First-principles data

Within HSE, a (100) slab of InPd<sub>2</sub>Np<sub>2</sub> (P4/mbm) (3.8 Å thick) (remark: not the ground state) is found to have a net magnetic moment μ of 1.79 Bohr magnetons per atom.

Within HISS, Ni<sub>3</sub>PtCo (I4mm) is found to have a net magnetic moment μ of 0.98 Bohr magnetons per atom.

Within HSE, a (11-20) slab of FeYGe<sub>2</sub> (R-3m) (4.0 Å thick) (remark: not the ground state) is found to have a net magnetic moment μ of 0.69 Bohr magnetons per atom.

A (101) slab of Ni<sub>4</sub>Co<sub>2</sub>Zr (I4/mmm) (3.7 Å thick) was studied in r²SCAN, where its net magnetic moment μ equals 0.70 Bohr magnetons per atom.

Within PBEsol+SOC, RhNi3 (I4/mmm) is found to have a net magnetic moment μ of 0.66 Bohr magnetons per atom.

Within PBEsol+U, a (110) slab of CoPdAg<sub>2</sub>F<sub>6</sub> (P-1) (6.4 Å thick) is found to have a net magnetic moment μ of 0.30 Bohr magnetons per atom.

Within vdW-DF-cx, a (110) slab of FeTa<sub>5</sub> (P4/mmm) (9.0 Å thick) is found to have a net magnetic moment μ of 0.07 Bohr magnetons per atom.

Within r²SCAN, an ultrathin sheet of Co<sub>2</sub>TiSe<sub>3</sub> (P2<sub>1</sub>/m) (2-layer) is found to have a net magnetic moment μ of 0.64 Bohr magnetons per atom.

Within optPBE-vdW, the (11-20) surface of RuCo3 (P-6m2) (3.8 Å film) is found to have a net magnetic moment μ of 1.30 Bohr magnetons per atom.

Within r²SCAN, Mn5B2Ge (I4/mcm) is found to have a net magnetic moment μ of 1.34 Bohr magnetons per atom.

Within HSE, a (010) film of Mn2Rh3Ge (about 13 Å thick (on the ordered crystal's own axes), with Cr for the outermost Mn) is found to have a net magnetic moment μ of 1.51 Bohr magnetons per atom.

Within r²SCAN, a (001) slab of Pd<sub>2</sub>Co (C2/m) (5.9 Å thick) (remark: doubtful: this method may have relaxed the cell to another structure than the given one) is found to have a net magnetic moment μ of 0.95 Bohr magnetons per atom.

AuCoF6 (P-1) was studied in r²SCAN, where its net magnetic moment μ equals 0.50 Bohr magnetons per atom.

GaMn<sub>4</sub>Hf<sub>5</sub> (P4/mmm) was studied in BLYP, where its net magnetic moment μ equals 0.21 Bohr magnetons per atom.

A (100) slab of Mn<sub>2</sub>YB<sub>2</sub> (I4/mmm) (3.4 Å thick) was studied in PBEsol+SOC, where its net magnetic moment μ equals 1.11 Bohr magnetons per atom.

The (001) surface of YMoO3 (Pnma) (10.4 Å film) was studied in LDA (remark: not the ground state), where its net magnetic moment μ equals 0.29 Bohr magnetons per atom.